r2SCAN+U gives Mg31NiO32 (space group Pm-3m) an average Mg Bader charge of 1.74 e, an average Ni Bader charge of 1.25 e and an average O Bader charge of -1.73 e.

DFT-r2SCAN gives Y<sub>10</sub>Ga<sub>3</sub>Sb<sub>3</sub> (space group P-62m, no. 189) an average Y Bader charge of 1.36 e, an average Ga Bader charge of -2.30 e and an average Sb Bader charge of -2.09 e.

DFT-r2SCAN predicts that Ti4WBi2 (space group I4/mcm) has an average Ti Bader charge of 1.11 e, an average W Bader charge of -1.99 e and an average Bi Bader charge of -1.22 e.

r2SCAN+rVV10 gives ordered In<sub>0.5</sub>Al<sub>0.5</sub>F<sub>2</sub> (space group C2/m, no. 12) an average In Bader charge of 0.90 e, an average Al Bader charge of 2.63 e and an average F Bader charge of -0.88 e.

DFT-r2SCAN gives SrCa<sub>2</sub>F<sub>7</sub> (space group C2/m, no. 12) an average Sr Bader charge of 1.71 e, an average Ca Bader charge of 1.71 e and an average F Bader charge of -0.73 e.

r2SCAN+U predicts that Zn<sub>3</sub>Mn<sub>3</sub>(AsO<sub>4</sub>)<sub>4</sub> (space group P2<sub>1</sub>/c, no. 14) has an average Zn Bader charge of 1.42 e, an average Mn Bader charge of 1.57 e, an average As Bader charge of 2.83 e and an average O Bader charge of -1.27 e.

r2SCAN+rVV10 predicts that Rb2GeOTeSe (space group C2/m) has an average Rb Bader charge of 0.81 e, an average Ge Bader charge of 1.44 e, an average O Bader charge of -1.30 e, an average Te Bader charge of -0.77 e and an average Se Bader charge of -1.00 e.

r2SCAN+rVV10 gives Cs<sub>2</sub>Rb<sub>3</sub>AgCl<sub>6</sub> (space group C2/m, no. 12) an average Cs Bader charge of 0.85 e, an average Rb Bader charge of 0.85 e, an average Ag Bader charge of 0.59 e and an average Cl Bader charge of -0.81 e.

r2SCAN+rVV10 predicts that LiAl2(OH)6Br (space group P63/mcm) has an average Li Bader charge of 0.90 e, an average Al Bader charge of 2.60 e, an average O Bader charge of -1.50 e, an average H Bader charge of 0.61 e and an average Br Bader charge of -0.75 e.

DFT-r2SCAN predicts that MgGa<sub>4</sub>S<sub>7</sub> (space group Pmn2<sub>1</sub>, no. 31) has an average Mg Bader charge of 1.70 e, an average Ga Bader charge of 1.31 e and an average S Bader charge of -0.99 e.

r2SCAN+rVV10 gives Sc<sub>2</sub>SnTe<sub>4</sub> (space group C2/m, no. 12) an average Sc Bader charge of 1.69 e, an average Sn Bader charge of 0.78 e and an average Te Bader charge of -1.04 e.

DFT-r2SCAN gives ordered Zr<sub>0.5</sub>Ti<sub>0.5</sub>O<sub>2</sub> (space group P2<sub>1</sub>2<sub>1</sub>2, no. 18) an average Zr Bader charge of 2.69 e, an average Ti Bader charge of 2.38 e and an average O Bader charge of -1.27 e.

DFT-r2SCAN predicts that Sr2Mg6Ag3 (space group P-62m) has an average Sr Bader charge of 1.36 e, an average Mg Bader charge of 0.79 e and an average Ag Bader charge of -2.49 e.

r2SCAN+rVV10 gives EuAg<sub>2</sub>Te<sub>2</sub> (space group P-3m1, no. 164) an average Ag Bader charge of 0.16 e, an average Eu Bader charge of 1.38 e and an average Te Bader charge of -0.85 e.

r2SCAN+U+rVV10 predicts that CdCl2-type NiI<sub>2</sub> (space group R-3m, no. 166) has an average Ni Bader charge of 0.77 e and an average I Bader charge of -0.39 e.

r2SCAN+rVV10 gives C<sub>14</sub>H<sub>10</sub>Cl<sub>2</sub>Fe<sub>2</sub>O<sub>4</sub>Si (space group C2/c, no. 15) an average Fe Bader charge of 0.62 e, an average H Bader charge of 0.11 e, an average Si Bader charge of 1.55 e, an average C Bader charge of 0.18 e, an average O Bader charge of -1.21 e and an average Cl Bader charge of -0.78 e.

DFT-r2SCAN predicts that SrYIn<sub>4</sub>O<sub>8</sub> (space group R3m, no. 160) has an average Sr Bader charge of 1.59 e, an average Y Bader charge of 2.23 e, an average In Bader charge of 1.77 e and an average O Bader charge of -1.36 e.

DFT-r2SCAN gives LaYCu<sub>2</sub> (space group Amm2, no. 38) an average La Bader charge of 1.15 e, an average Y Bader charge of 1.46 e and an average Cu Bader charge of -1.31 e.

r2SCAN+rVV10 predicts that C<sub>15</sub>H<sub>17</sub>ClCuN<sub>2</sub>O<sub>2</sub> (space group P-1, no. 2) has an average N Bader charge of -1.29 e, an average H Bader charge of 0.09 e, an average Cu Bader charge of 1.08 e, an average C Bader charge of 0.20 e, an average O Bader charge of -1.19 e and an average Cl Bader charge of -0.66 e.

r2SCAN+rVV10 predicts that C14H14N2O6Sn (space group C2/c) has an average N Bader charge of -1.37 e, an average H Bader charge of 0.16 e, an average Sn Bader charge of 2.02 e, an average C Bader charge of 0.42 e and an average O Bader charge of -1.24 e.

DFT-r2SCAN predicts that K2GeO3 (space group Cmc21) has an average K Bader charge of 0.85 e, an average Ge Bader charge of 2.40 e and an average O Bader charge of -1.37 e.

DFT-r2SCAN gives V<sub>4</sub>Rh<sub>2</sub>Pt<sub>3</sub> (space group C2/m, no. 12) an average V Bader charge of 1.11 e, an average Rh Bader charge of -0.52 e and an average Pt Bader charge of -1.13 e.

DFT-r2SCAN predicts that MnPd<sub>6</sub>Sn (space group P4/mmm, no. 123) has an average Mn Bader charge of 0.96 e, an average Pd Bader charge of -0.31 e and an average Sn Bader charge of 0.89 e.

DFT-r2SCAN gives Sc<sub>6</sub>NiZn<sub>5</sub> (space group Cmmm, no. 65) an average Sc Bader charge of 1.46 e, an average Ni Bader charge of -1.84 e and an average Zn Bader charge of -1.38 e.

r2SCAN+U gives In<sub>2</sub>Cr<sub>2</sub>F<sub>7</sub> (space group Cmmm, no. 65) an average In Bader charge of 1.26 e, an average Cr Bader charge of 1.61 e and an average F Bader charge of -0.82 e.

r2SCAN+rVV10 predicts that BaSrOTe (space group Cmcm, no. 63) has an average Ba Bader charge of 1.46 e, an average Sr Bader charge of 1.49 e, an average O Bader charge of -1.49 e and an average Te Bader charge of -1.45 e.

r2SCAN+rVV10 gives Co<sub>2</sub>MnNb<sub>4</sub>Se<sub>12</sub> (space group C2/m, no. 12) an average Co Bader charge of 0.26 e, an average Mn Bader charge of 0.87 e, an average Nb Bader charge of 1.58 e and an average Se Bader charge of -0.64 e.

r2SCAN+U predicts that Ti2O3 (space group Cc) has an average Ti Bader charge of 2.03 e and an average O Bader charge of -1.35 e.

DFT-r2SCAN predicts that KYHg<sub>2</sub>F<sub>8</sub> (space group Pmmm, no. 47) has an average K Bader charge of 0.89 e, an average Y Bader charge of 2.41 e, an average Hg Bader charge of 1.37 e and an average F Bader charge of -0.76 e.

DFT-r2SCAN predicts that K3HgZn2F9 (space group P-3m1) has an average K Bader charge of 0.91 e, an average Hg Bader charge of 1.31 e, an average Zn Bader charge of 1.52 e and an average F Bader charge of -0.79 e.

DFT-r2SCAN predicts that GdRu<sub>2</sub>SiC (space group Cmcm, no. 63) has an average Gd Bader charge of 1.72 e, an average Ru Bader charge of -0.38 e, an average Si Bader charge of 0.17 e and an average C Bader charge of -1.13 e.

DFT-r2SCAN gives Ba2SnF8 (space group C2/m) an average Ba Bader charge of 1.75 e, an average Sn Bader charge of 2.85 e and an average F Bader charge of -0.79 e.